DFT results

Zr<sub>3</sub>GeO<sub>8</sub> (No. 215) | SCAN | heat of formation: -3.37 eV/atom
Zn<sub>2</sub>Pt<sub>2</sub>Ba (No. 139), external pressure of 3 GPa | CHGNet 0.3.0 (machine-learned potential) (remark: without LO-TO splitting) | highest Γ-point phonon frequency: 141 cm-1
Al<sub>2</sub>MgSe<sub>4</sub> (No. 121) | DFT-r2SCAN | cell length a: 5.462 Å | lattice parameter c: 11.87 Å | theoretical density: 3.697 g/cc | mean nearest-neighbour distance: 2.433 Å | shortest center-to-vertex distance in the Mg coordination polyhedron: 2.565 Å | maximum first-shell Mg–neighbour separation r<sub>max</sub>: 2.565 Å
YBS<sub>3</sub> (No. 12) | DFT-PBEsol | directional harmonic mean hole mass ⟨1/m<sub>h</sub>*⟩⁻¹: 0.716 m_0 | shear modulus (VRH average): 39.15 GPa | modulus of elasticity (Hill average): 100.9 GPa | Poisson's ratio (Voigt–Reuss–Hill average): 0.289 | longitudinal wave velocity of the polycrystalline aggregate: 5.960 km s⁻¹
W<sub>3</sub>Nb<sub>2</sub>Ta (No. 123) | vdW-DF3-opt2 | average DOS within approximately ±0.4 eV of the Fermi level: 0.727 states/eV per atom
Al<sub>5</sub>AsSb<sub>4</sub> (No. 44) | DFT-r2SCAN | heat of formation: -0.31 eV/atom
rhombohedral europium oxyfluoride | LDA (VWN) | net magnetic moment μ: 2.00 μB per atom
Re2MoS3Se2Te (Cm) | HSE06+D3(BJ) (remark: doubtful: the cell and its end members may not have kept one structure) | enthalpy of mixing ΔH<sub>mix</sub> from the Cm end members Mo<sub>3</sub>S<sub>3</sub>Se<sub>2</sub>Te and Re<sub>3</sub>S<sub>3</sub>Se<sub>2</sub>Te: -13.01 meV atom⁻¹
AlPt<sub>4</sub>Cd<sub>3</sub> (No. 139) | DFT-PBEsol | second-order elastic constant C<sub>33</sub>: 242.3 GPa | second-order elastic constant C<sub>44</sub>: 71.13 GPa | Poisson's ratio (Voigt–Reuss–Hill average): 0.342 | longitudinal wave velocity of the polycrystalline aggregate: 4.189 km s⁻¹ | S-wave velocity of the polycrystalline material: 2.051 km s⁻¹ | elastic-constant Debye temperature T<sub>D</sub>: 271.8 K
Al<sub>3</sub>Ru<sub>3</sub>W<sub>2</sub> (No. 38) | DFT-r2SCAN (remark: doubtful) | electron-phonon coupling strength λ: 0.372 | electronic mean free path at T = 300 K: 3.563 nm
ZnHg<sub>2</sub>Cd<sub>2</sub>S<sub>5</sub> (No. 160) | PET-MAD-S 1.6 (machine-learned potential) (remark: without LO-TO splitting) | highest Γ-point phonon frequency: 322 cm-1
Hg<sub>2</sub>Cd<sub>4</sub>Se<sub>2</sub>TeS<sub>3</sub> (No. 5), external pressure of 2 GPa | optB88-vdW | theoretical band gap: 0.21 eV